First-principles data

Compound	Symmetry	Method	Result
orthorhombic Y5Rh2Au2	No. 64	r2SCAN	mean Bader charge (Y) 1.61 e; mean Bader charge (Rh) -2.08 e; mean Bader charge (Au) -1.96 e
C18H12Dy2O14	P-1	r²SCAN+rVV10	mean Bader charge (Dy) 2.32 e; mean Bader charge (H) 0.27 e; mean Bader charge (C) 0.56 e; mean Bader charge (O) -1.28 e
GdNi2SiH	Cmcm	r2SCAN	mean Bader charge (Gd) 1.59 e; mean Bader charge (Ni) -0.47 e; mean Bader charge (Si) -0.17 e; mean Bader charge (H) -0.47 e
monoclinic MoAs4	No. 15	r2SCAN	mean Bader charge (Mo) 0.71 e; mean Bader charge (As) -0.18 e
Rb3NpO4	P2/c	r²SCAN+U	mean Bader charge (Rb) 0.83 e; mean Bader charge (Np) 2.60 e; mean Bader charge (O) -1.27 e
orthorhombic AgCd2CoF8	No. 65	r²SCAN+U	mean Bader charge (Ag) 1.13 e; mean Bader charge (Cd) 1.53 e; mean Bader charge (Co) 1.74 e; mean Bader charge (F) -0.74 e
rhombohedral K2TlScF6	No. 148	r2SCAN	mean Bader charge (K) 0.90 e; mean Bader charge (Tl) 0.88 e; mean Bader charge (Sc) 2.23 e; mean Bader charge (F) -0.82 e
Sc2MgGaN	P4/mmm	r2SCAN	mean Bader charge (Sc) 1.55 e; mean Bader charge (Mg) 1.61 e; mean Bader charge (Ga) -2.51 e; mean Bader charge (N) -2.19 e
orthorhombic Ba4Ir	No. 43	r2SCAN	mean Bader charge (Ba) 0.55 e; mean Bader charge (Ir) -2.20 e
ZnNiSnF6	P312	r²SCAN+U	mean Bader charge (Zn) 1.51 e; mean Bader charge (Ni) 1.49 e; mean Bader charge (Sn) 1.72 e; mean Bader charge (F) -0.78 e
tetragonal Ca3Mg	No. 123	r2SCAN	mean Bader charge (Ca) 0.66 e; mean Bader charge (Mg) -1.99 e
orthorhombic YBiGeO5	No. 61	r2SCAN	mean Bader charge (Y) 2.30 e; mean Bader charge (Bi) 1.95 e; mean Bader charge (Ge) 2.45 e; mean Bader charge (O) -1.34 e
orthorhombic BaSr2PbCl8	No. 47	r²SCAN+rVV10	mean Bader charge (Ba) 1.62 e; mean Bader charge (Sr) 1.66 e; mean Bader charge (Pb) 1.39 e; mean Bader charge (Cl) -0.79 e
Y2ScAu	Imm2	r2SCAN	mean Bader charge (Au) -2.50 e
YPd	Pm-3m	r2SCAN	mean Bader charge (Y) 1.65 e; mean Bader charge (Pd) -1.65 e
SrBiCoRuO6	Pc	r²SCAN+U	mean Bader charge (Sr) 1.64 e; mean Bader charge (Bi) 1.97 e; mean Bader charge (Co) 1.45 e; mean Bader charge (Ru) 2.06 e; mean Bader charge (O) -1.18 e